r2SCAN+U run on FrNiP₃O₉ (R32, #155) finished: Ni-site μ_spin magnitude (incl. SOC) = 1.75 μ_B
r2SCAN+rVV10 shifted to the HSE06 gap run on RbKCu₄P₂ (I-4m2, #119) finished: long-wavelength limit of the optical refractive index n∞ = 2.92, ε∞ = 8.51, RI at 589 nm = 3.81, optical anisotropy Δn in the long-wavelength limit = 0.250, optical anisotropy Δn (589 nm) = 0.255, direct-transition absorption onset at α = 1 × 10⁴ cm⁻¹ = 1.45 eV
r²SCAN run on Pb₂Cu(AsO₄)₂ (C2/m, #12) finished: effective mass of holes at 4° to the a-axis = 4.3 m₀, effective hole mass parallel to b = 5.1 m₀, effective mass of holes at 4° to the ab-plane normal = 19 m₀
r²SCAN run on CaCu₂Al₄ (Pnma, #62) finished: shortest Cu–Al bond length = 2.42 Å, shortest Ca–Cu bond length = 3.16 Å
r²SCAN run on NbNi₉Si₂ (P4/mmm, #123) finished: incompressibility = 235 GPa
r²SCAN run on Mg3Pd7As4 (C2/m) finished: maximum ρλ over the transport axes = 42.8 ×10⁻¹⁶ Ω m²
r2SCAN+rVV10 shifted to the HSE06 gap run on LiScUSe₄ (Imma, #74) finished: RI at 589 nm (along a) = 2.67, b-axis refractive index at 589 nm = 2.98, nc(589 nm) = 2.71
r2SCAN+U run on MgMn3CrO8 (Cm) finished: pressure coefficient of the band gap dE_g/dP = -1.6 meV/GPa, computed band gap volume deformation potential = 0.22 eV, computed direct band gap deformation potential ∂Eg,dir/∂ln V = 0.22 eV, d(log moment)/d(log volume) = 0.35, bulk modulus under hydrostatic loading = 140 GPa
r²SCAN run on Ni₆PdPt (P4/mmm, #123) finished: Ni-site μ_spin magnitude (incl. SOC) = 0.91 μ_B, Pd-site μ_spin magnitude (incl. SOC) = 0.30 μ_B, Pt-site μ_spin magnitude (incl. SOC) = 0.39 μ_B, total spin mag. moment incl. SO coupling = 5.66 μB per formula unit
r²SCAN run on Cs₂MnRhH₆ (P-3m1, #164) finished: DOS(EF) = 0.22 per eV per atom
r²SCAN run on CaLaMg (P4/nmm, #129) finished: volume per atom = 34.4 Å^3/atom
r2SCAN+rVV10 run on C₇H₇ClN₂ (Cc, #9) finished: computed Eg (direct) = 3.66 eV
r2SCAN+SOC run on Zr₂FeNiIr₂Al₂ (P-4m2, #115) finished: anisotropy constant K = 1.72 MJ/m³, anisotropy energy E_ani = 1.3 meV per magnetic atom
r2SCAN+rVV10 run on NiV2S6 (C2/m) finished: Drude plasma energy ħΩ_p = 2.15 eV, root mean square (RMS) electron velocity on the Fermi surface = 4.03 ×10⁵ m/s, resistivity–mean free path product (ρλ) = 46.5 ×10⁻¹⁶ Ω m², smallest intraband plasma frequency = 0.44 eV, largest principal value of ωp = 3.51 eV, product of bulk resistivity and mean free path (ρ0λ) along the optimal axis = 18.6 ×10⁻¹⁶ Ω m²
r²SCAN run on PdV₂S₅ (C2/m, #12) finished: Pd 4d PDOS at EF (states/eV/Pd atom) = 0.15, V 3d PDOS at EF (states/eV/V atom) = 0.45, S 3p PDOS at EF (states/eV/S atom) = 0.080
r²SCAN run on V₃AsTe₃ (P6₃/m, #176) finished: largest spin magnetic moment in an atom-centered sphere = 1.66 μ_B
r²SCAN run on LiTlP₂O₇ (P2₁, #4) finished: volume per atom = 13.1 Å^3/atom
r²SCAN run on BaCu₂Si (Cmcm, #63) finished: Ba 5d PDOS at EF (states/eV/Ba atom) = 0.80, Cu 3d PDOS at EF (states/eV/Cu atom) = 0.10, Si 3p PDOS at EF (states/eV/Si atom) = 0.41
r²SCAN run on Ti₂Ni₂SnSb (R3m, #160) finished: absorption cross section per unit volume of a small sphere in water from 400 to 700 nm = 9.4 μm²/μm³, absorption cross section per unit volume of a small sphere in water from 700 to 1350 nm = 1.6 μm²/μm³
r²SCAN run on Ca₂LaCo₄Ga₂ (C2/m, #12) finished: magnetization M = 0.53 μB per atom
r2SCAN+U+rVV10 run on AgMn2Br6 (P-31m) finished: shortest Mn–Br bond length = 2.64 Å, shortest Ag–Br bond length = 2.78 Å
r2SCAN+U run on FeCrO₄F (C2/c, #15) finished: Bader partial charge averaged over Fe sites = 2.08 e, Bader partial charge averaged over Cr sites = 2.24 e, Bader partial charge averaged over O sites = -0.90 e, Bader partial charge averaged over F sites = -0.73 e
r²SCAN run on SmCo12B6 (R-3m) finished: Bader partial charge averaged over Sm sites = 1.72 e, Bader partial charge averaged over Co sites = 0.05 e, Bader partial charge averaged over B sites = -0.38 e
r²SCAN run on ZrTiCo₂ (Cmcm, #63) finished: electric field gradient (EFG) Vzz at zirconium nuclei = -0.51 ×10²¹ V/m², ηQ(Zr) = 0.24, magnitude of e²qQ/h at the Zr site = 2.19 MHz, highest nuclear quadrupole resonance frequency of zirconium = 0.648 MHz, electric field gradient (EFG) Vzz at titanium nuclei = -0.34 ×10²¹ V/m², ηQ(Ti) = 0.64